Task: estimate the HSE result for a Cl atom occupying a Se lattice site in a sheet of SnSe$_{2}$ (substitution level 1/24) (remark: doubtful: it includes the strain energy of another functional's geometry).
Answer: substitution energy -0.42 eV

Task: estimate the SOGGA result for an In atom occupying a Zn lattice site in MnZn$_{2}$PN$_{4}$ in Fmm2 (substitution level 1/8) (remark: doubtful: it includes the strain energy of another functional's geometry).
Answer: substitution energy 0.74 eV

Task: estimate the DFT-LDA result for a Bi atom occupying a Sb lattice site in GaRbSbH in P3m1 (substitution level 1/9) (remark: doubtful: it includes the strain energy of another functional's geometry).
Answer: substitution energy 0.26 eV

Task: estimate the GGA-PBEsol result for an Au atom occupying a B lattice site in cubic BAs (substitution level 1/27).
Answer: substitution energy 3.19 eV

Task: estimate the PET-MAD-S 1.6 (machine-learned potential) result for Rh substituting for Ti in C54 TiSi2 in Fddd (1 in 12).
Answer: substitution energy 0.97 eV

Q: What does r²SCAN give for a Zn atom occupying a Mg lattice site in HfMgN$_{2}$ in I4$_{1}$/amd (substitution level 1/8)?
A: The substitution energy is 2.35 eV.

Q: What does r2SCAN+SOC give for a Pt atom occupying an Ir lattice site in Al$_{4}$Pd$_{3}$Ir in R3 (substitution level 1/4) (remark: doubtful: it includes the strain energy of another functional's geometry)?
A: The substitution energy is -0.56 eV.

Task: estimate the PET-OMat-S (machine-learned potential) result for a Ti atom occupying a Hf lattice site in SnCuHf in P4/nmm (substitution level 1/8).
Answer: substitution energy 0.18 eV

Q: What does SevenNet-l3i5 (machine-learned potential) give for an O atom occupying a C lattice site in NbAlCN in P3m1 (substitution level 1/9)?
A: The substitution energy is -3.72 eV.

Task: estimate the GGA-PBEsol result for a Ru atom occupying a Ta lattice site in trirutile-type Ta$_{2}$MgO$_{6}$ (substitution level 1/8).
Answer: substitution energy 7.47 eV

Q: What does HSE give for an As atom occupying a Bi lattice site (site 2 of 3) in Bi$_{4}$Mg$_{2}$SrBa in I4mm (substitution level 1/20) (remark: doubtful: it includes the strain energy of another functional's geometry)?
A: The substitution energy is -0.55 eV.

Q: What does WC give for a P atom occupying a Ge lattice site (next to 4 Ge) in GeSi$_{2}$ in P$\bar{3}$m1 (substitution level 1/16) (remark: doubtful: it includes the strain energy of another functional's geometry)?
A: The substitution energy is 0.23 eV.

Q: What does HSE06+D3(BJ) give for Si substituting for As in As2Te3 in P-1 (1 in 18)?
A: The substitution energy is 0.25 eV.

Q: What does PET-OMAD-S (machine-learned potential) give for a Re atom occupying an Al lattice site (site 2 of 2) in D022 Al$_{3}$V (substitution level 1/27)?
A: The substitution energy is 0.84 eV.

Task: estimate the r²SCAN result for a Mg atom occupying a Ba lattice site (20-fold site) in beta-K2SO4-type Ba$_{2}$SiO$_{4}$ (substitution level 1/8).
Answer: substitution energy 2.37 eV

Task: estimate the GGA-PBEsol result for an Ag atom occupying a Pt lattice site in AuPdPt$_{2}$Mg$_{4}$ in R$\bar{3}$m (substitution level 1/8).
Answer: substitution energy 1.13 eV